{"formula": "Li₄Cl₃Br", "sg": "P4/mmm", "xc": "PBEsol", "E_form [eV atom⁻¹]": -1.55}
{"formula": "baddeleyite (ZrO₂)", "xc": "LDA", "remark": "doubtful: it includes the strain energy of another functional's geometry", "E_form [eV atom⁻¹]": -3.83, "expt.": "formation enthalpy -3.8022 eV/atom (baddeleyite, 298 K)"}
{"formula": "InGaO₃", "sg": "R3̄", "xc": "MACE-MPA-0 (machine-learned potential)", "E_form [eV atom⁻¹]": -1.84}
{"formula": "YCuNi₄", "sg": "Cmmm", "xc": "MACE-MPA-0 (machine-learned potential)", "E_form [eV atom⁻¹]": -0.30}
{"formula": "CaPbHf₂O₆", "sg": "P4/mmm", "xc": "PBE", "remark": "doubtful: it includes the strain energy of another functional's geometry", "E_form [eV atom⁻¹]": -2.86}
{"formula": "HfSiGe₂O₈", "sg": "P1̄", "xc": "PBE", "E_form [eV atom⁻¹]": -2.26}
{"formula": "Cs₃KAg₂As₂", "sg": "Pm", "xc": "PET-OMat-S (machine-learned potential)", "E_form [eV atom⁻¹]": -0.37}
{"formula": "ScBN₂", "sg": "C2/m", "xc": "SevenNet-l3i5 (machine-learned potential)", "E_form [eV atom⁻¹]": -0.81}
{"formula": "MoPtS4", "sg": "P2/m", "xc": "PBE+D3(BJ)", "E_form [eV atom⁻¹]": -0.44}
{"formula": "WMo₂CrN₄", "sg": "P3m1", "xc": "PET-OMat-S (machine-learned potential)", "E_form [eV atom⁻¹]": -0.42}
{"formula": "PtNiSi", "sg": "F4̄3m", "xc": "vdW-DF2", "remark": "doubtful: it includes the strain energy of another functional's geometry", "E_form [eV atom⁻¹]": -0.29}
{"formula": "TaPtTe4", "sg": "P2/m", "xc": "SevenNet-0 (machine-learned potential)", "remark": "doubtful: it includes the strain energy of another functional's geometry", "E_form [eV atom⁻¹]": -0.35}
{"formula": "InGaAlAs₃", "sg": "P3m1", "xc": "LDA", "E_form [eV atom⁻¹]": -0.32}
{"formula": "TaNbO₅", "sg": "Pmn2₁", "xc": "PBE", "E_form [eV atom⁻¹]": -2.77}
{"formula": "Mg₅Zn₃Se₆Te₂", "sg": "P1", "case": "P1 site ordering, fraction of unlike pairs = 50%", "xc": "LDA", "E_form [eV atom⁻¹]": -0.90}
{"formula": "Cd₂HgZnSe₄", "sg": "Cm", "xc": "PBE", "E_form [eV atom⁻¹]": -0.53}
{"formula": "IrNiSi2", "sg": "Pmn21", "xc": "MACE-MPA-0 (machine-learned potential)", "E_form [eV atom⁻¹]": -0.62}
{"formula": "InAl2BAs4", "sg": "P3m1", "xc": "PBEsol", "remark": "doubtful: it includes the strain energy of another functional's geometry", "E_form [eV atom⁻¹]": -0.05}
{"formula": "PbSi₃C₂Ge₂", "sg": "Cmm2", "xc": "MS2", "remark": "doubtful: it includes the strain energy of another functional's geometry", "E_form [eV atom⁻¹]": 0.49}
{"formula": "PbSrTi₂O₆", "sg": "Fm3̄m", "xc": "PBE", "remark": "doubtful: it includes the strain energy of another functional's geometry", "E_form [eV atom⁻¹]": -2.68}
{"formula": "Zr6Co7Al16", "sg": "Fm-3m", "xc": "PBE", "E_form [eV atom⁻¹]": -0.58}
{"formula": "AlAsO4", "sg": "P3221", "xc": "PW91", "remark": "doubtful: it includes the strain energy of another functional's geometry", "E_form [eV atom⁻¹]": -1.96, "expt.": "formation enthalpy -1431.1 kJ/mol (298.15 K)"}
{"formula": "W₅Ta", "sg": "Cmmm", "xc": "PET-OMat-S (machine-learned potential)", "E_form [eV atom⁻¹]": -0.04}
{"formula": "PbZrO₃", "sg": "Pnma", "xc": "PBE", "remark": "doubtful: it includes the strain energy of another functional's geometry", "E_form [eV atom⁻¹]": -2.47}